Simulation summary

NOF₃ (trifluoramine oxide) in No. 205 was studied in r2SCAN+rVV10, where its Raman scattering efficiency of the strongest peak above 50 cm⁻¹ equals 64.2 10⁻⁹ per cm and steradian, its differential Raman cross-section per unit volume summed over all non-LO lines above 50 cm⁻¹ equals 249.8 10⁻⁹ per cm and steradian, its fraction of the total integrated Raman intensity in the strongest peak equals 26 % and its maximum phonon frequency ω_max at the Gamma point (no NAC) equals 1780 cm^-1.